Computed values

ordered HfTe₀.₅Se₁.₅ (C2/m, no. 12) was studied in the study of doping limits (r2SCAN+rVV10, against HSE06's band edges), where its E_F − E_V at the p-type doping limit equals -0.18 eV and its n-type dopability limit below the conduction-band minimum (CBM) equals -1.00 eV.
Within the study of doping limits (r2SCAN, against HSE06's band edges), MgBeTe₂ (Pna2₁, no. 33) is found to have an E_F − E_V at the p-type doping limit of -0.29 eV and an n-type dopability limit below the conduction-band minimum (CBM) of 1.05 eV.
SrIn₂Se₄ (Pnma, no. 62) was studied in the study of doping limits (r2SCAN+rVV10, against HSE06's band edges), where its E_F − E_V at the p-type doping limit equals 0.18 eV and its n-type dopability limit below the conduction-band minimum (CBM) equals -0.48 eV.
Within the study of doping limits (r2SCAN, against HSE06's band edges), Ag₂Te₃O₈ (P1̄, no. 2) is found to have an E_F − E_V at the p-type doping limit of 0.74 eV.
tetragonal LiInO₂ was studied in the study of doping limits (r2SCAN, against HSE06's band edges), where its E_F − E_V at the p-type doping limit equals 1.28 eV and its n-type dopability limit below the conduction-band minimum (CBM) equals -0.09 eV.
Within the study of doping limits (r2SCAN, against HSE06's band edges), TaRuSb (F-43m) is found to have an E_F − E_V at the p-type doping limit of -0.09 eV and an n-type dopability limit below the conduction-band minimum (CBM) of -0.17 eV.
Hf₂N₂Te (Immm, no. 71) was studied in the study of doping limits (r2SCAN, against HSE06's band edges), where its E_F − E_V at the p-type doping limit equals -0.68 eV and its n-type dopability limit below the conduction-band minimum (CBM) equals -0.12 eV.
NaMg₂GaTe₄ (Pmn2₁, no. 31) was studied in the study of doping limits (r2SCAN+rVV10, against HSE06's band edges), where its E_F − E_V at the p-type doping limit equals 0.89 eV, its n-type dopability limit below the conduction-band minimum (CBM) equals 1.05 eV and its lower of the two doping limits, each measured into the gap from its band edge equals 0.89 eV.